MACE-MPA-0 (machine-learned potential) predicts that a Ti substitutional on Ca (TiCa) (11-fold site) in Ca<sub>2</sub>AuGe<sub>2</sub> [C2/m] (1-in-12 replacement) has a substitution energy of 1.54 eV. LDA gives a P substitutional on Te (PTe) in LaYBiTe [R3m] (1-in-7 replacement) a substitution energy of -0.17 eV. r2SCAN predicts that Sr substituting for Na (site 1 of 2) in NaSe2 [I-42d] (1 in 16) has a substitution energy of -1.58 eV. r2SCAN+rVV10 gives a S substitutional on N (SN) (site 1 of 6) in YSc<sub>3</sub>In<sub>2</sub>N<sub>6</sub> [P3m1] (1-in-24 replacement) (remark: doubtful: it includes the strain energy of another functional's geometry) a substitution energy of 0.84 eV. r2SCAN gives N substituting for P in IrPTe [Pbca] (1 in 8) a substitution energy of 3.59 eV. r2SCAN predicts that a Pd substitutional on Pt (PdPt) in C15 Laves phase BaPt<sub>2</sub> (1-in-16 replacement) has a substitution energy of 0.25 eV. SevenNet-l3i5 (machine-learned potential) gives a Ru substitutional on Fe (RuFe) in YFe<sub>2</sub>Ge<sub>2</sub> [I4/mmm] (1-in-10 replacement) a substitution energy of -0.50 eV. HSE06 predicts that an Y substitutional on Lu (YLu) in Ba<sub>2</sub>LuWO<sub>6</sub> [Fm-3m] (1-in-4 replacement) has a substitution energy of -0.03 eV. r2SCAN+SOC gives Cd substituting for Ca in Ca2MgPd4Sb3 [P-4m2] (1 in 8) (remark: doubtful: it includes the strain energy of another functional's geometry) a substitution energy of 2.68 eV. SCAN predicts that a Cd substitutional on Ge (CdGe) (5-fold site) in orthorhombic CaGe<sub>2</sub>O<sub>5</sub> (1-in-8 replacement) (remark: doubtful: it includes the strain energy of another functional's geometry) has a substitution energy of 5.36 eV. HSE06 predicts that a Se substitutional on Te (SeTe) in Sc<sub>6</sub>RuTe<sub>2</sub> [P31m] (1-in-6 replacement) has a substitution energy of -0.50 eV. WC gives a Pb substitutional on Al (PbAl) in PtAuAl<sub>4</sub> [P4/mmm] (1-in-16 replacement) (remark: doubtful: it includes the strain energy of another functional's geometry) a substitution energy of 1.61 eV. r2SCAN+D3(BJ) gives Ge substituting for In (site 2 of 6) in In2NP [P3m1] (1 in 18) (remark: doubtful: it includes the strain energy of another functional's geometry) a substitution energy of -0.12 eV. SOGGA11 gives a S substitutional on P (SP) (site 2 of 2) in In<sub>6</sub>NP<sub>4</sub>As [R3] (1-in-8 replacement) (remark: doubtful: it includes the strain energy of another functional's geometry) a substitution energy of 0.06 eV. LDA predicts that Cl substituting for O (6-fold site) in Ca4O3F2 [C2/m] (1 in 9) (remark: doubtful: it includes the strain energy of another functional's geometry) has a substitution energy of 3.89 eV. rVV10 gives a Sr substitutional on Ba (SrBa) in BaH<sub>5</sub>O<sub>3</sub>Cl [P4/nmm] (1-in-4 replacement) a substitution energy of 0.20 eV.